Simulation summary

Formula, Space group, Case, Functional, Remark, net magnetization [μB/atom], observed
orthorhombic TiNbCo3Al3, "Pmm2, No. 25", with the lattice vectors of TiNbRu3Al3, BLYP, -, 0.29, -
double perovskite Ba2CuOsO6, -, -, HSE06, -, 0.30, -
rhombohedral SbNiF6, "R-3, No. 148", 6 GPa, r2SCAN, -, 0.14, -
tetragonal GdOCl, "P4/nmm, No. 129", "ε_[001] = -3%, uniaxial", GAM, -, 2.33, -
monoclinic Na2OsRuF12, "C2, No. 5", -, mBEEF, -, 0.38, -
La2VNiO6, R-3, -, PBEsol, not the ground state, 0.24, -
tetragonal MgVF6, "P4/mmm, No. 123", "P4/mmm ordering, 67% unlike pairs", PBEsol, -, 0.12, -
magnetite (Fe3O4), Fd-3m, "+2% uniaxial strain along [110], other dimensions held", PBEsol, -, 0.57, "unstrained Fe3O4 (inverse spinel, Fd-3m): saturation moment per atom 0.586 μB (low temperature)"
tetragonal Ti4Mn3Pd, "P4/mmm, No. 123", -, OFR2, -, 0.08, -
trigonal Pu2O3, "P-3m1, No. 164", "ε_[11-20] = +1.2%, uniaxial", PBEsol, -, 2.00, -
cubic Fe4PtPd, "F-43m, No. 216", ↑↑↓↓, mBEEF, -, 0.00, -
trigonal CoAg4Cu5, "P3m1, No. 156", -, LDA, -, 0.00, -